Calculations on the reaction Ni(CH2CHCH2)(Cp)* → Ni(CH2CHCH2)* + (Cp)* on Al/Ni-terminated NiAl(110) precovered with 10.7 H per nm² (0.94 nm² cell) with RPBE//rev-vdW-DF2 (remark: a lower path may have been missed; DFT didn't follow the whole path) yield a transition-state energy relative to the gas-phase reactant of 1.36 eV. Calculations on the (N$_{\mathrm{O}}$ + Mg$_{\mathrm{Ga}}$) complex in monoclinic Ga$_2$O$_3$ (charge +3, spin 1/2, on the O site with 3 Ga at a mean 1.91 Å and the Ga site with 6 O at a mean 2.00 Å, about C1 symmetry, nucleus: Ga with 6 O at 1.89 to 2.25 Å, 3.01 Å from the atom with the most spin) with HSE06 yield a ⁶⁹Ga quadrupole coupling constant of 23.2 MHz, an EFG asymmetry (V$_{xx}$ − V$_{yy}$)/V$_{zz}$ of 0.34 and an atomic spin population (Voronoi partitioning) of 0.001 electrons. Calculations on wurtzite AlN with 16.7% Fe on the cation sublattice (stress-free, one quasi-random Al40Fe8N48 cell, lowest unconstrained path found for polarization reversal in 48 formula units) with PBEsol (remark: not checked against measurements; an electronic state is unsure) yield an energy barrier to polarisation reversal, ΔE$_b$ of 75.4 meV per formula unit. Calculations on OH adsorbed on Mo(110) with an I precoverage of 6.2 nm⁻² (1.12 nm² cell) with optB88-vdW//rev-vdW-DF2 (remark: the same calculation in rev-vdW-DF2 missed its lab check on clean surfaces) yield a formation energy (reference species: H$_2$O(g), H$_2$(g)) of -1.10 eV and an E$_{ads}$ − E$_{ads}$(clean surface), positive if weaker of 0.36 eV. With harmonic transition-state theory on rev-vdW-DF2, we obtain for the elementary step Ir(CH$_2$CHCH$_2$)$_3$* + O* ⟶ Ir(CH$_2$CHCH$_2$)$_2$(CH$_2$CCH$_2$)* + OH* on O-precovered Ir(111) at 5.0 O per nm² (1.61 nm² cell) (remark: this method missed its lab check on clean surfaces' barriers; may be too fast, as any rise to the separated fragments isn't counted) a log10 of the forward rate constant in s⁻¹ at 200 °C, per site at unit coverages of 4.3, a log10 of the forward rate constant in s⁻¹ at 300 °C, per site at unit coverages of 5.8 and a log10 of the forward rate constant in s⁻¹ at 400 °C, per site at unit coverages of 6.9. Calculations on the first transition state in the aqueous cleavage of the Si-H bond of Si(OH)-H on an edge of a ten-atom cage cut from silicon and capped with H, as on a (100) face (a cluster model of silicon) by F⁻ with NH4⁺ (3 further explicit waters, etchant at 1 mol/L, its parts already together, associative path; at this point: Si-F forms) with ωB97M-V/SMD//B3LYP-D4 (remark: the vibrations don't confirm a saddle) yield a Si–H(leaving group) Wiberg bond index of 0.93, an intrinsic atomic orbital partial charge on the central silicon atom of 0.72 e, a leaving H atom charge (IAO) of -0.13 e and a Wiberg bond index of the forming Si–F bond of 0.13. With ωB97M-V//ωB97X-D3(BJ), we obtain for the gas-phase dissociation NbCl5(NHMe2)⁺ (in loosely held pieces) → NbCl4(NHMe2)⁺ + Cl (remark: not checked against measurements) a ΔE$_{diss}$(0 K) of 1.28 eV. Calculations on the Mn(CF$_3$)(CO)$_4$ + CO⁺ product channel in the gas-phase dissociation of Mn(CF$_3$)(CO)$_5$⁺ with ωB97M-V//ωB97X-D3(BJ) (remark: not checked against measurements; far from the other functionals; the double hybrid and the other functionals disagree) yield a ΔE$_{diss}$(0 K) of 7.12 eV. Calculations on Zn2SnO4 (P4122) with Ge on 12.5% of the Sn sites (1.5×10²¹ cm⁻³) (periodic array of neutral dopants, at the undoped r2SCAN lattice, no spin-orbit coupling) with HSE06 on r2SCAN geometries (remark: not checked against measurements) yield an E$_V$(doped) − E$_V$(undoped) with the host cores aligned of 0.015 eV, a VBM spectral weight of 98 %, a Ge character of the VBM of 0.0 %, a ΔE$_{CBM}$ (doped minus undoped, host cores aligned) of -0.010 eV, a retained spectral weight at the conduction band minimum (CBM) of 100 % and a Ge character of the CBM of 2.9 %. With r2SCAN+rVV10//rev-vdW-DF2, we obtain for the reaction MoH2* + H* → MoH* + H2* on Si-terminated Mo5Si3(110) (remark: this method puts whole depositions too far uphill) a reaction energy with each species adsorbed separately of 1.07 eV. Calculations on RuAl(110)/α-quartz SiO$_2$(0001) CSL heterointerface (O-terminated SiO$_2$) with interstitial N (one solute atom per 1.26 nm², matched at 10:6 surface cells, rotated by 0°, SiO2 strained by 1.1% and -1%) with r2SCAN (remark: not checked against measurements; an idealized interface, with no sites tried inside the SiO2; the partner has distorted; may not be fully relaxed; the host has moments that may be an artifact; the interface was relaxed in a higher electronic state; the conductor would break within itself first; the fracture surfaces are metastable; the bare oxygen-rich face may have a lower form) yield a bulk-to-free-surface segregation energy of an interstitial solute, bulk RuAl to RuAl fracture surface (negative ⇒ segregation favoured) of -1.50 eV. With LAK on r2SCAN geometries, we obtain for a Ga atom (bonded to 5 O at 1.87 to 2.00 Å) in amorphous In-Ga-Zn-O (In:Ga:Zn = 1:4:1) (defect-free, quenched sample 6) (remark: such values missed their lab check; a learned potential made the glass) a C_Q(⁷¹Ga) of 8.9 MHz. Calculations on the (Cl$_{\mathrm{Te}}$ + Ag$_{\mathrm{Cd}}$) complex in CdTe (charge 0, atom: Ag with 3 Te at 2.71 Å, part of the defect) with PBEsol ΔSCF on r2SCAN geometries (remark: such values missed their lab check, which had only other elements) yield an Ag 3d core-level binding energy shift relative to substitutional Ag on the Cd site in charge state -1 of 0.47 eV. Calculations on the (H$_{\mathrm{i}}$ + W$_{\mathrm{Hf}}$) complex in ordered Hf$_{0.5}$Zr$_{0.5}$O$_2$ (space group Pc, no. 7) (polar orthorhombic phase, Hf and Zr in alternate (001) planes, charge -2, spin 1/2, about C1 symmetry, nucleus: Zr with 7 O at 2.03 to 2.35 Å, 3.76 Å from the atom with the most spin) with DD-PBE0 on HSE06 geometries (remark: hardly checked against measurements for such a metal; the isotropic part is numerically unsure by about 3 MHz; the isotropic part lacks core polarization) yield an isotropic ⁹¹Zr HFCC of -7.55 MHz. With r2SCAN, we obtain for F diffusion along the Σ3 (110) twist grain boundary in bcc W (remark: this method missed its lab check) a diffusion activation energy along [1-12], including any defect formation of 1.02 eV, a diffusion activation energy along [1-1-1], including any defect formation of 1.05 eV, an activation energy in the easiest direction minus the bulk value of 0.06 eV and an effective boundary activation energy with segregation, Q$_{gb}$ + E$_{seg}$, minus the bulk activation energy (lowest-Q direction) of -1.01 eV. With RPBE//r2SCAN+rVV10, we obtain for the reaction I(g) → I(surface) on initially clean Ru(10-10) after adsorption of 13.1 I atoms per nm² (0.92 nm² cell) (remark: r2SCAN+rVV10 missed its lab check; a rebuilt layer, which a real surface needn't reach; its electronic state is in doubt; r2SCAN+rVV10's magnetism here may be an artefact) a coverage-averaged reaction energy, 0 → this coverage of -1.60 eV. With LAK on r2SCAN geometries, we obtain for a Ga atom (bonded to 4 O; 2.88 Å from the defect) at interstitial H (charge -1; as H on metal; nearest metals Ga at 1.5 Å, Zn at 2.4 Å, Ga at 2.5 Å, Ga at 2.9 Å and Ga at 3.3 Å) in amorphous Ga-Zn-O with Ga:Zn = 2:1 (remark: such values missed their lab check; a learned potential made the glass; usually not the lowest form at this charge) a C_Q(⁷¹Ga) of 15.9 MHz. With transition-state theory on rev-vdW-DF2//r2SCAN+rVV10, we obtain for the reaction Si(SiH3)4(g) → Si(SiH3)3* + SiH3* (dissociative adsorption) at two bonded surface atoms (bare Si and bare Si) on otherwise H-covered Si(110) (1.25 nm² cell) (remark: r2SCAN+rVV10 missed its lab check on barriers) a log10 of the rate constant (s⁻¹) for reaction from the adsorbed state at 400 °C of 8.4, a log10 of the rate constant (s⁻¹) for reaction from the adsorbed state at 600 °C of 9.3, a log10 of the rate constant (s⁻¹) for reaction from the adsorbed state at 800 °C of 9.9 and a log10 of the rate constant (s⁻¹) for reaction from the adsorbed state at 1000 °C of 10.4. With binary-encounter-Bethe (BEB) theory on G0W0 levels//ωB97X-D3(BJ), we obtain for gaseous GaCl2(iPr-amd) (name: dichloro(N,N'-diisopropylacetamidinato)gallium) (remark: not checked against measurements) a Maxwellian electron-impact ionization rate coefficient at T$_e$ = 2 eV of 7.6e-16 m³/s, a Maxwellian electron-impact ionization rate coefficient at T$_e$ = 3 eV of 6.5e-15 m³/s, a Maxwellian electron-impact ionization rate coefficient at T$_e$ = 5 eV of 4.5e-14 m³/s and a Maxwellian electron-impact ionization rate coefficient at T$_e$ = 10 eV of 2.4e-13 m³/s. With LAK ΔSCF on r2SCAN geometries, we obtain for an O atom (neighbours Ga at 1.89 Å (which has 4 O), Ga at 1.97 Å (4 O), Zn at 1.97 Å (4 O), Zn at 2.29 Å (4 O); 2.53 Å from the defect) at an O vacancy holding one H (charge +1; as H on metal; the missing O was bonded to 1 Ga and 3 Zn; nearest metals Zn at 1.7 Å, Zn at 2.0 Å, Ga at 2.1 Å, Zn at 2.9 Å and Ga at 3.4 Å) in amorphous Ga-Zn-O with Ga:Zn = 1:1 (remark: not checked against measurements; a learned potential made the glass; without the cell's charged background, about 0.2 eV higher per unit of positive charge) a XPS chemical shift ΔE$_b$ of the O 1s level relative to its mean in the defect-free film of -0.10 eV. Calculations on the (Na$_{\mathrm{Zn}}$ + Na$_{\mathrm{Zn}}$) complex in ZnO (charge -1, spin 1/2, about Cs symmetry, nucleus: O with 3 Zn at 1.92 to 1.93 Å and 1 Na at 2.19 Å, 3.3 Å from the atom with the most spin) with PBEsol on HSE06 geometries (remark: another electronic state than HSE06's) yield an isotropic ¹⁷O HFCC of -2.14 MHz, a ¹⁷O anisotropic HFCC A$_{aniso}$ (A∥ = A$_{iso}$ + 2A_aniso) of -5.77 MHz, a C$_Q$(¹⁷O) of 3.80 MHz and an atomic spin population (Voronoi partitioning) of 0.036 electrons. Calculations on an O vacancy with 2 N in place of 2 O beside it near the interface of amorphous HfO2 on monolayer WSe2 (2.0 Å into the amorphous HfO2 from interface 1) with HISS (remark: one site in one model; the defect moves or rebonds away from this site; a nearby site is lower; a lower state of another sort isn't counted; includes a wider rearrangement of the stack; the same calculation in HSE06 missed its lab check) yield an E(+1/0) − E$_v$, 1L-WSe$_2$ of 1.08 eV. Calculations on C on O's site near the interface of amorphous SiO2 on amorphous InGaZnO4 (6.7 Å into the amorphous InGaZnO4 from interface 2) with r2SCAN (remark: one site in one model; one charge is only metastable; the glass itself may hold the carrier; includes a wider rearrangement of the stack; an unsure charge correction; its depth differs with its charge; the same calculation in HSE06 missed its lab check) yield an ε(+6/+4) − E$_{VBM}$, a-InGaZnO$_4$ of 1.59 eV. Calculations on the recoil ejection of Br from the surface of hydroxylated monoclinic HfO2(001), with 7.6 bridging OH per nm², then modified (OH replaced by Br: 3.8 per nm²) (kick along the outward normal to the Br atom, which has 2 Br-Hf bonds to the surface and lies 0.87 Å below the highest atom, 1.06 nm² cell at 0 K) with PBEsol on r2SCAN geometries (remark: not checked against measurements) yield an energy cost of removing a neutral bromine atom with all atomic positions fixed of 5.48 eV. Calculations on the (F$_{\mathrm{C}}$ + C$_{\mathrm{Si}}$) complex in 4H-SiC (space group P6$_3$mc, no. 186) (4H polytype, charge -1, on the C site with 4 Si at 1.88 to 1.90 Å and the Si site with 4 C at 1.89 to 1.90 Å, atom: Si with 1 F at 1.62 Å and 3 C at 1.83 to 1.86 Å, 1.6 Å from the defect) with HSE06 ΔSCF on r2SCAN geometries (remark: such values missed their lab check; the frozen core may make Si's shifts 10 to 20% too large) yield a Si 2p core-level shift relative to the same site in the perfect crystal of 0.41 eV and a Si 2p binding energy minus its site-averaged value in the defect-free lattice of 0.39 eV. Calculations on gaseous BHEt (name: ethylhydridoboron) with G0W0@ωB97X-D3(BJ)//ωB97X-D3(BJ) (remark: not checked against measurements) yield an IE of occupied level 1, numbered from the top with degenerate levels merged of 8.1 eV, an IE of occupied level 2, numbered from the top with degenerate levels merged of 12.0 eV, an IE of occupied level 3, numbered from the top with degenerate levels merged of 12.2 eV, an IE of occupied level 4, numbered from the top with degenerate levels merged of 13.0 eV, an IE of occupied level 5, numbered from the top with degenerate levels merged of 13.3 eV and an IE of occupied level 6, numbered from the top with degenerate levels merged of 15.0 eV. Calculations on O interstitial near the Si(110) interface with SiO$_2$ (4.8 Å into the amorphous SiO2 from interface 1, bonded to 2 Si at charge 0, bonded to 2 Si at charge -2) with HISS (remark: one site in one model; the defect moves or rebonds away from this site; not converged with the cell's size; its depth differs with its charge; the same calculation in HSE06 missed its lab check) yield an effective Hubbard correlation energy U of the defect at charge -1 of -1.72 eV. Calculations on wurtzite-structure AlN containing 16.7 at.% zinc and 16.7 at.% zirconium relative to total cations ((0001) film at 0% biaxial strain, one quasi-random Al32Zn8Zr8N48 cell, uniform polarization reversal through the layered hexagonal structure) with r2SCAN+rVV10 (remark: this method missed its lab check; real films switch at far lower fields) yield an intrinsic coercive field from the maximum slope of the switching path, forward of 27.5 MV/cm and an E$_c$,int from the path's maximum slope, backward direction of 27.3 MV/cm. With r2SCAN+rVV10, we obtain for wurtzite-structure AlN containing 8.33 at.% magnesium and 8.33 at.% hafnium relative to total cations ((0001) film at +3% biaxial strain, one quasi-random Al40Mg4Hf4N48 cell, uniform polarization reversal through the layered hexagonal structure) (remark: this method missed its lab check; real films switch at far lower fields) an intrinsic coercive field from the maximum slope of the switching path, forward of 15.7 MV/cm and an E$_c$,int from the path's maximum slope, backward direction of 15.6 MV/cm. With r2SCAN+rVV10, we obtain for the etch step *Ga + *SbH2 + HF(g) → *Ga-F + SbH3(g) (HF turning SbH2 into SbH3; once the site has reacted with 2 HF) on pristine GaSb(110) surface (1.58 nm² cell) (remark: not checked against measurements; a better way to the gas may need less; the reference surface relaxed to a lower form) a product desorption energy of 0.91 eV. Calculations on interstitial oxygen in low-density amorphous InGaZnO$_4$ (5.53 g/cm³) (at a site where it rests at charge 0 as a peroxide ion, with O bonded to Zn at 2.00 Å, Ga at 2.05 Å, In at 2.38 Å, and O bonded to Zn at 1.97 Å, Zn at 2.11 Å, Fermi level at the conduction band minimum, against ½O2) with HSE06 (relaxed in HSE06) (remark: a learned potential made the glass; not checked against measurements, and a related check on crystals missed; one site in one model; includes a lasting rearrangement of the glass) yield a defect formation energy E^f[X^q] for q = -1 of -0.11 eV. Calculations on the reaction H2S → SH* + H* (dissociative adsorption) on pristine GaN(10-10) surface (0.99 nm² cell) with HSE06-D3(BJ)//r2SCAN+rVV10 (remark: not checked against measurements) yield a ΔE$_{rxn}$ from the separated reactants to the product of -2.98 eV.